Compound; System; Method; Remark; Bond distance R(Ru–H) [Å]; Bond distance R(Ru–O) [Å]; Length of the shortest ruthenium–ruthenium bond [Å]; max. Ru-Ru bond distance [Å]
Ru(0001), with a quarter layer of O in hcp hollows (2×2); "surface Ru atom (bonded to H, O and 9 Ru; 1.1 Å below the adsorbate-free surface's top heavy atom; one of 2 alike) beside reacted AlH3(NMe3) (split into C3H11AlN (on O and Ru) and H (on Ru)), coverage 0.99 per nm²"; r2SCAN+rVV10; other products may be lower; 1.89; 2.01; 2.59; 2.82